Computed values

r2SCAN with HSE06's opening predicts that a-SiO2/predominantly crystalline HfO2 with an oxide dipole layer of Nb (remark: a learned potential made the glass) has a theoretical slab gap of 4.133 eV.
r2SCAN with HSE06's opening gives a-SiO2/largely crystalline HfO2 with a layer of (Al,Ge)Ox, Al:Ge = 50:50 (remark: a learned potential made the glass) a theoretical slab gap of 4.803 eV.
r2SCAN with HSE06's opening gives a-SiO2/largely crystalline HfO2 with a layer of (Ho,Tl)Ox, Ho:Tl = 50:50 (remark: a learned potential made the glass; 4f levels left out) a theoretical slab gap of 4.222 eV.
r2SCAN with HSE06's opening predicts that a-SiO2/largely crystalline HfO2 with a layer of (Bi,Ge)Ox, Bi:Ge = 50:50 (remark: a learned potential made the glass) has a theoretical slab gap of 4.420 eV.